Pt3Au (Cmmm) by DFT (r2SCAN) → atomic volume 16 Å^3/atom
C10H18Br2N4O2Sn (P-1) by rVV10 (remark: doubtful: the cell isn't fully relaxed) → electron effective mass 1.98 m₀
LaCoPtSi2 (P4/nmm) by DFT (LDA) (remark: doubtful: it includes the strain energy of another functional's geometry) → formation enthalpy -0.9 eV per atom
Pd3S (Cmcm), +1% (010) biaxial strain by DFT (PBEsol) → electronic density of states near the Fermi level (within about 0.2 eV) 0.400 states/eV per atom, total energy per atom referenced to zero strain 1.682 meV per atom, mean in-plane normal stress in the tension-positive convention 1.709 GPa
Li3MoO3Br3 (R3) by PET-OMAD-S (machine-learned potential) (remark: without LO-TO splitting) → maximum zone-center phonon frequency (no LO-TO splitting) 833 cm-1
HfTi5Sn2O (Cm), with the lattice vectors of Ti5CrSn2O by hybrid DFT (HSE06) → electronic density of states near the Fermi level (within about 0.2 eV) 0.532 states/eV per atom
PbH3Cl (Cmc21) by PET-OMat-S+D3(BJ) (machine-learned potential) → formation enthalpy 0.0 eV per atom
Sc2Si4O11 (P-1), +1.6% uniaxial strain parallel to [100] by DFT (LDA) → calculated band gap 4.0 eV
CrRh (Amm2) by DFT (PBEsol) → elastic-constant Debye temperature T_D 482.9 K
Sc2Y2GaN5 (R-3m) by DFT (PBEsol) → formation enthalpy -1.5 eV per atom
La6CoSn2 (P-62m), +1.5% (0001) biaxial strain, out-of-plane dimension fixed by PET-OMat-S (machine-learned potential) → total energy per atom referenced to zero strain 3.647 meV per atom, mean in-plane normal stress in the tension-positive convention 1.208 GPa
Ta3FePd (Cmme) by DFT (r2SCAN) → density 14.48 g/cm3, average nearest-neighbor distance 2.662 Å, unit cell dimension a 4.573 Å, b lattice parameter 15.45 Å, c 9.155 Å, average Pd-site bond length (9 nearest neighbors) 2.752 Å
La3Mg4Lu (P4/mmm), +2.25% (001) biaxial strain, out-of-plane dimension fixed by DFT (r2SCAN) → average nearest-neighbor distance 3.409 Å, shortest center-to-vertex distance in the La coordination polyhedron 3.473 Å, longest La–neighbour distance in the first coordination sphere 4.096 Å
Mg3S2Se (Imm2) by PET-OMAD-S+D3(BJ) (machine-learned potential) → total-energy difference E − E(ordered Cc) 0.171 meV per atom
FeB-type HfSi (Pnma) by DFT (r2SCAN) → formation enthalpy -0.9 eV per atom; vs experimental value: formation enthalpy = -34 kcal/mol (298 K, listed as formation energy)
V4Nb3 (R-3m) by SG4 → atomic volume 15 Å^3/atom